Simulation summary

Calculations on the reaction HCOOH* → CHOH* + O* on Mo(321) precovered with 3.6 N(CH3)2 per nm² (1.11 nm² cell) with harmonic transition-state theory on RPBE//rev-vdW-DF2 (remark: any barrier to entering the layer is left out) yield a log10 of the reactive sticking coefficient at 300 °C, neglecting site blocking by the layer of -7.3.

With harmonic transition-state theory on r2SCAN+rVV10//rev-vdW-DF2, we obtain for Rh(Me-amd)(CO)$_{2}$* → Rh(CH$_{3}$NC(CH$_{3}$)NCH$_{2}$)(CO)$_{2}$* + H* over Rh(111) at 7.6 preadsorbed CO per nm² (1.57 nm² cell, Me-amd: N,N'-dimethylacetamidinate) (remark: the same calculation in rev-vdW-DF2 missed its lab check on clean surfaces' barriers; any barrier to entering the layer is left out; the slab's lower magnetic state isn't used; may be too fast, as any rise to the separated fragments isn't counted) a log10 of the reactive sticking coefficient at 300 °C, neglecting site blocking by the layer of 0.0.

Calculations on the reaction Ir(cod)(Cp)* → Ir(cyclo[CCHCHCHCH])(cod)* + H* on Ir(211) precovered with 7.7 NH per nm² (1.82 nm² cell, cod: 1,5-cyclooctadiene) with harmonic transition-state theory on rev-vdW-DF2 (remark: this method missed its lab check on clean surfaces' barriers; any barrier to entering the layer is left out; may be too fast, as any rise to the separated fragments isn't counted) yield a log10 of the reactive sticking coefficient at 300 °C, neglecting site blocking by the layer of -3.8.

Calculations on the reaction HCOOH* → HCO* + OH* on Ru(10-15) precovered with 1.2 dmbd per nm² (1.69 nm² cell, dmbd: 2,3-dimethylbutadiene) with harmonic transition-state theory on optB88-vdW//rev-vdW-DF2 (remark: the same calculation in rev-vdW-DF2 missed its lab check on clean surfaces' barriers; any barrier to entering the layer is left out) yield a log10 of the reactive sticking coefficient at 300 °C, neglecting site blocking by the layer of 0.0.